DFT results

We ran DD-RSH-CAM on a Sr-for-In substitution in bixbyite In$_2$O$_3$ [Ia$\bar{3}$] (at the 8a Wyckoff position with 6 O nearest neighbours, average distance 2.18 Å) and found that its r$_{min}$(Sr–O), charge state q = +1 is 2.39 angstrom and its displacement of Sr from the lattice site in charge state +1 is 0.02 angstrom.
We ran DFT (r2SCAN) on Sr on Si's site in HfSiO4 [I41/amd] (remark: this charge state isn't settled) and found that its r$_{min}$(Sr–O), charge state q = +4 is 2.35 angstrom, its displacement of Sr from the lattice site in charge state +4 is 1.03 angstrom, its r$_{min}$(Sr–O), charge state q = +3 is 2.31 angstrom, its displacement of Sr from the lattice site in charge state +3 is 0.93 angstrom, its r$_{min}$(Sr–O), charge state q = +2 is 2.28 angstrom and its displacement of Sr from the lattice site in charge state +2 is 0.83 angstrom.
When Sr on W's site in WO3 [P21/c] is calculated with DFT (r2SCAN), the r$_{min}$(Sr–O), charge state q = +4 is 2.39 angstrom, the displacement of Sr from the lattice site in charge state +4 is 0.43 angstrom, the r$_{min}$(Sr–O), charge state q = +2 is 2.33 angstrom, the displacement of Sr from the lattice site in charge state +2 is 0.38 angstrom, the r$_{min}$(Sr–O), charge state q = 0 is 2.31 angstrom and the displacement of Sr from the lattice site in charge state 0 is 0.34 angstrom.
We ran DD-RSH-CAM on a Sr-for-Be substitution in wurtzite BeO and found that its r$_{min}$(Sr–O), charge state q = +2 is 2.13 angstrom, its displacement of Sr from the lattice site in charge state +2 is 0.12 angstrom, its r$_{min}$(Sr–O), charge state q = +1 is 2.12 angstrom, its displacement of Sr from the lattice site in charge state +1 is 0.09 angstrom, its r$_{min}$(Sr–O), charge state q = 0 is 2.14 angstrom and its displacement of Sr from the lattice site in charge state 0 is 0.04 angstrom.
When Sr on Ba's site in tetragonal BaTiO3 [P4mm] is calculated with DD-RSH-CAM (remark: the perfect host is probably unstable at 0 K), the r$_{min}$(Sr–O), charge state q = 0 is 2.67 angstrom and the displacement of Sr from the lattice site in charge state 0 is 0.09 angstrom.